{"formula": "CaCdPH", "sg": "P63mc", "xc": "DFT-r2SCAN", "electron DOS effective mass [m0]": 1.1, "N_C (300 K) [cm⁻³]": 2.8e+19, "energy distance from the lowest conduction band to the next [eV]": 0.88, "m_h [m0]": 0.64, "m*_DOS,h [m0]": 1.1, "hole effective density of states (Nv) at 300 K [cm⁻³]": 2.9e+19}
{"formula": "monoclinic Y6IrSe3S2", "sg": "No. 12", "xc": "DFT-r2SCAN", "theoretical energy band gap [eV]": 0.00}
{"formula": "orthorhombic IrPt5", "sg": "No. 65", "case": "Mössbauer signal from 193Ir nuclei", "xc": "DFT-r2SCAN", "Ir Mössbauer isomer shift with respect to iridium metal [mm/s]": -0.71}
{"formula": "cubic Sn3Bi4", "sg": "No. 215", "xc": "r²SCAN+rVV10", "Sn–Bi nearest-neighbor distance [Å]": 2.93}